Calculated properties

formula & system & theory & average Bader charge of O [e] \\
\hline
Nd-doped monoclinic ZrO2 (P21/c) with Nd on 6.25% of cation sites and charge-compensating vacancies on 1.56% of O sites & epitaxially strained to the (001) plane of the polar phase at +2% biaxial strain, in its own lowest-energy orientation, single Zr30Nd2O63 SQS & r2SCAN+rVV10 & -1.34 \\